First-principles data

compound; symmetry; functional; result
orthorhombic Sc₃Rh₂Si₃; Cmcm, orthorhombic; r2SCAN meta-GGA; "elastic constant (C44) 79.5 GPa; elastic constant (C55) 81.9 GPa; elastic constant (C66) 94.6 GPa"
cubic Ca₃Cr₂Ti₃O₁₂; Ia-3d, cubic; r2SCAN+U; "field gradient Vzz (Ca) -1.66 ×10²¹ V/m²; field gradient's asymmetry (Ca) 0.88; quadrupole coupling size (Ca) 1.63 MHz; highest NQR line (Ca) 0.321 MHz; field gradient Vzz (Cr) -0.58 ×10²¹ V/m²; field gradient's asymmetry (Cr) 0.02"
tetragonal SrPtGe; I4₁md, tetragonal; r2SCAN meta-GGA; "absorption of a small sphere in water (400 to 700 nm) 19 μm²/μm³; absorption of a small sphere in water (700 to 1350 nm) 8.1 μm²/μm³"
La2MnO2Se2; P-4m2; r2SCAN meta-GGA; "hole mass (in the ab plane) 1.6 m_e; hole mass (along c) 6.6 m_e"
rhombohedral Sr₂Pt₆GaB; R-3m, rhombohedral; r2SCAN meta-GGA; "quadrupole coupling size (Ga) 48.9 MHz; highest NQR line (Ga) 24.4 MHz; field gradient Vzz (B) -0.18 ×10²¹ V/m²; field gradient's asymmetry (B) 0.00; quadrupole coupling size (B) 0.174 MHz; highest NQR line (B) 0.087 MHz"
orthorhombic Y₆NiRu₅; Cmmm, orthorhombic; r2SCAN meta-GGA; states at the Fermi level 0.55 per eV per atom
tetragonal U₂Ir₂In; P4/mbm, tetragonal; r2SCAN meta-GGA; states at Fermi level with spin-orbit coupling 1.13 per eV per atom
monoclinic Sr₆Sc₂Al₄O₁₅; C2, monoclinic; r2SCAN meta-GGA; "field gradient Vzz (Sc) 3.14 ×10²¹ V/m²; field gradient's asymmetry (Sc) 0.70; quadrupole coupling size (Sc) 16.7 MHz; highest NQR line (Sc) 3.39 MHz"
orthorhombic BaLaAlO₄; P2₁2₁2₁, orthorhombic; r2SCAN meta-GGA; "bulk over shear modulus 2.03; longitudinal sound speed 5.66 km/s; transverse sound speed 3.09 km/s; mean sound speed 3.45 km/s; Debye temperature 417 K; minimum lattice thermal conductivity 1.1 W/(m K)"
rhombohedral Rb₂ScInBr₆; R-3, rhombohedral; r2SCAN+rVV10; "field gradient Vzz (Rb) 2.03 ×10²¹ V/m²; field gradient's asymmetry (Rb) 0.00; quadrupole coupling size (Rb) 6.57 MHz; highest NQR line (Rb) 3.28 MHz; field gradient Vzz (Sc) 0.26 ×10²¹ V/m²; field gradient's asymmetry (Sc) 0.00"
monoclinic La₂GeS₅; P2₁/c, monoclinic; r2SCAN meta-GGA; bulk modulus 60 GPa
trigonal Ce₂GeAt₂; P-3m1, trigonal; HSE06 hybrid DFT; calculated band gap 0.67 eV
tetragonal Ca₂MgAu₄Si₃; P-4m2, tetragonal; r2SCAN meta-GGA; states at the Fermi level 0.39 per eV per atom
monoclinic BaAm(PO₄)₂; C2/c, monoclinic; r2SCAN meta-GGA; magnetisation 0.38 T
monoclinic Lu₂Mo₃O₁₂; C2/c, monoclinic; r2SCAN meta-GGA; distance to the next valence band 0.00 eV
monoclinic Ba₃MoO₆; C2/m, monoclinic; r2SCAN meta-GGA; calculated band gap 2.36 eV